First-principles data

- FePtNi₅ (R3m), Co_Ni defect (site 3 of 5), 5% Co: r2SCAN meta-GGA density of states within about 0.4 eV of the Fermi level 0.984 states/eV per atom, spin polarisation near the Fermi level -71.37 %, net spin moment of the cell 27.81 μB, largest spin moment on one atom 2.912 μB
- AgCu (Cmmm): EAM (force field) (remark: without LO-TO splitting) highest zone-center phonon frequency 250 cm-1
- CrTe₂I (C2/m), I_Te⁰ defect (next to 1 Cr and 2 Te), 24-atom cell, from the pure elements: r2SCAN+rVV10 (remark: doubtful: it includes the strain energy of another functional's geometry) formation energy 0.31 eV
- BaBi2F12 (P-1): HSE06+D3(BJ) calculated widest gap near the Fermi level 5.365 eV, calculated gap between filled and empty levels 4.888 eV
- SrMnNiAs₂ (I-4m2), Fe_Mn defect, 1 in 5: MACE-MPA-0 (machine-learned potential) substitution energy 0.25 eV
- MoPO4 (Cmcm), Mn substituting for Mo, 1 in 8: N12 (remark: not the ground state; doubtful: the moment doesn't fit the electron count, so bands are partly filled on this k-mesh) net spin moment of the cell 24.78 μB, largest spin moment on one atom 4.463 μB
- MnHfAs2 (P-3m1), neutral C interstitial, 32-atom cell, from the pure elements: MACE-MPA-0 (machine-learned potential) formation energy 1.52 eV
- TiMnRuAl (F-43m): PET-OMat-S (machine-learned potential) lowest optical phonon at the zone centre (negative if imaginary) 205.5 cm⁻¹
- CdIn₂SnO₆ (R3), v_O⁰ defect (site 1 of 2), 30-atom cell, from the pure elements: r2SCAN meta-GGA formation energy 4.08 eV
- Sr5Ca3Si4 (Pm), neutral Si vacancy (site 1 of 4), 24-atom cell, from the pure elements: rev-vdW-DF2 (remark: doubtful: it includes the strain energy of another functional's geometry) formation energy 2.49 eV
- BaBiSbO₄ (C2/m): MACE-MPA-0+D3(BJ) (machine-learned potential) volume 21.0 Å³/atom
- InGaSe3 (Cc): DFT (PBEsol) volume 26.5 Å³/atom
- La5Ag4Cu (P4/mmm), (101) surface, 3.6 Å film: HSE06 hybrid DFT density of states within about 0.2 eV of the Fermi level 1.023 states/eV per atom
- AuCu₄ (Immm): PET-OMat-S (machine-learned potential) formation energy -0.02 eV/atom
- Rb₂KTeH (P4/mmm), As_Te defect, 1 in 8: MS0 (remark: doubtful: it includes the strain energy of another functional's geometry) substitution energy 2.75 eV
- Na₂LiWO₃F₃ (R3): r2SCAN meta-GGA formation energy -2.75 eV/atom
- W₂SeTe₃ (Pm), ultrathin sheet, 1 layer: r2SCAN+D3(BJ) formation energy -0.13 eV/atom
- NiPSe3 (R-3), sheet, 2 layers: r2SCAN+D3(BJ) (remark: not the ground state) electron affinity 4.75 eV
- CaLaPd₄Ga₂ (P-6m2): r2SCAN meta-GGA volume 20.0 Å³/atom
- Ni₃GeSe₄ (I-42m), Se_Ge⁰ defect, 32-atom cell, from the pure elements: HSE06 hybrid DFT (remark: doubtful: it includes the strain energy of another functional's geometry) formation energy 1.40 eV
- CaIrO3 (R-3): r2SCAN meta-GGA formation energy -1.79 eV/atom
- Au₂BrI (P4₂cm), ultrathin sheet, 4 layers: optB88-vdW (remark: doubtful) electron affinity 3.39 eV
- TaW₄Mo (P2₁/m), Ti_Ta defect, 1 in 4: r2SCAN-L (remark: doubtful: it includes the strain energy of another functional's geometry) substitution energy -0.05 eV
- Zr₂SnPtS₈ (P-3m1), vanadium on the Pt site, 1 in 4: r2SCAN+rVV10 substitution energy -0.69 eV
- CsLiZrF₆ (11-20) (P312), 8.2 Å film: r2SCAN meta-GGA calculated band gap 4.93 eV
- MgLaZn (P31m), Li_Zn defect (next to 6 La and 3 Mg), 1 in 9: DFT (PBEsol) substitution energy 0.87 eV
- Y₂ScAlN₄ (010) (C2/m), 8.1 Å film: HSEsol ionization energy 3.61 eV
- CsK₂Cu₃Sb₂ (R-3m), v_Cs⁰ defect, 32-atom cell, from the pure elements: r2SCAN meta-GGA (remark: doubtful) formation energy 1.90 eV
- LaNi2BiAs (P4/nmm), (100) surface, 8.8 Å film: WC (remark: doubtful: it includes the strain energy of another functional's geometry) surface energy 0.92 J/m2
- PdCo2Ge2 (P4/mbm): HSE06 hybrid DFT (remark: doubtful: it includes the strain energy of another functional's geometry) formation energy -0.02 eV/atom
- K₂H₆PbO₆ (R-3), S_O defect, 1 in 24: HSE06 hybrid DFT substitution energy 2.09 eV
- SnGeSi₆ (Amm2), Ge_Si⁰ defect (next to 2 Ge and 2 Si), 64-atom cell: DFT (PBEsol) calculated gap between filled and empty levels 0.000 eV